Computed values

r2SCAN meta-GGA gives an O atom (bonded to 2 In, 1 Ga and 1 Zn; 3.30 Å from the defect) at an O vacancy (charge +2; the missing O was bonded to 2 In and 1 Ga; nearest metals In at 2.2 Å, Ga at 2.3 Å, In at 2.4 Å, In at 3.3 Å and Ga at 3.6 Å) in a-InGaZnO4 at a low density of 5.53 g/cm³ (remark: not checked against measurements; a learned potential made the glass; without the cell's charged background, about 0.2 eV higher per unit of positive charge; with the core hole its sign may differ) an initial-state O 1s core-level shift (CLS) from the mean O binding energy in the defect-free film of 0.10 eV and an initial-state ΔBE(O 1s) vs. the same atom without the defect of 0.13 eV.